First-principles data

r²SCAN run on 2H-tungsten diselenide (No. 194), pair made of N incorporated on the Se sublattice and Nb incorporated on the W sublattice, 2H polytype, at the measured lattice, charge -1, Cs symmetry finished: interatomic distance d_N–W from the defect N, averaged over 2 adjacent W atoms = 1.994 Å, total spin magnetic moment = 1 μ_B